compound & symmetry & system & theory & remark & work function [eV] \\
\hline
(110) Pd$_{3}$Te$_{2}$ surface & Cmcm & t$_{film}$ = 7.4 Å & DFT-HSE06 & - & 4.81 \\
(110) Zr$_{4}$Zn$_{3}$Al surface & P4/mmm & t$_{film}$ = 6.5 Å & DFT-PBEsol & - & 3.79 \\
Nb$_{3}$Se$_{2}$ & - & neutral vacant niobium site (VNb) (10-fold site) in a sheet, 45-atom host supercell & HSEsol & - & 4.17 \\
MnNi$_{3}$Ga & - & (110)-oriented film, thickness t ≈ 8 Å (ordered-cell indices), Pt substitution at the outermost Ni sites & HISS & doubtful: the cells may differ in a second way, such as a distortion that only some of them made, so their differences needn't come from the stated change & 4.56 \\